At the r2SCAN level, Hf3NbZn2 (space group No. 123) shows an average Hf Bader charge of 0.92 e, an average Nb Bader charge of -0.62 e and an average Zn Bader charge of -1.07 e.
At the r2SCAN level, Li2TaO3 (space group No. 71) shows an average Li Bader charge of 0.90 e, an average Ta Bader charge of 2.51 e and an average O Bader charge of -1.43 e.